With r2SCAN+U, we obtain for a neutral magnesium vacancy in Cu₃MgFe₂O₈ (R3̄m) (Mg-rich) an E_f (unrelaxed) of 7.81 eV and a variation of the total magnetic moment of -2 Bohr magnetons.